Gd(SO4)(OH) (P21/c), at 300 K | r2SCAN | lattice thermal conductivity κL of an individual 100 nm crystallite along the a axis: 2.3 W m⁻¹ K⁻¹ | lattice thermal conductivity along the b axis within a single 100 nm grain: 1.6 W m⁻¹ K⁻¹ | intragrain lattice thermal conductivity along c for a grain size of 100 nm: 1.8 W m⁻¹ K⁻¹